First-principles data

* Ti2Nb3 (space group R-3m), on the lattice of Ti2W3: DFT-PBEsol resistivity times mean free path, ρλ (along c) 8.254 10⁻¹⁶ Ω m²